DFT results

Q: What does r2SCAN give for RuTaW2 (space group No. 12)?
A: The mean distance d_avg of the 8 nearest atoms from the Ru site is 2.737 Å.